Pca2_1 HfO2 (101) slab in vacuum (8 cation layers), c as the polar axis, 1 surface oxygen exchanged one-for-one for NH on each side per 36 Å² cell / r²SCAN+rVV10 (remark: the same calculation in HSE06 missed its lab check; it may have no barrier to the lower form; sensitive to the arrangement of H; only metastable; the k-mesh can miss a band edge) / E_vac − E_VBM(bulk) at the positive polar surface 5.34 eV / IP (bulk VBM, P⁻ surface) 7.20 eV
t-Hf0.5Zr0.5O2 (100) slab in vacuum (P42/nmc, 3 cation layers), indices defined for lattice constants 3.6, 3.6, 5.2 Å, hafnium and zirconium occupying alternate planes, nothing adsorbed / r²SCAN+rVV10 (remark: not checked against measurements; the film left that phase as it relaxed, and what it became depends on the search; the k-mesh can miss a band edge) / E_vac − E_VBM at the surface with the higher E_vac 7.04 eV / ionization energy of the surface with the lower vacuum level 6.94 eV / EA (higher-vacuum-level surface) 3.02 eV / electron affinity relative to the lower of the film's two vacuum levels 2.92 eV / theoretical VBM–CBM gap (counting any surface states) 4.02 eV
M-phase (P21/c) ZrO2 (111) film with 2 layers of metal ions and vacuum on both sides, 4 O removed per 49 Å² of each surface, with 2 F added in place of each / one-shot HSE06 on r²SCAN+rVV10 orbitals and geometries (remark: not checked against measurements; the k-mesh can miss a band edge) / mean IE of the two faces 10.96 eV / E_ea averaged over the two sides 4.72 eV / theoretical VBM–CBM gap (counting any surface states) 6.24 eV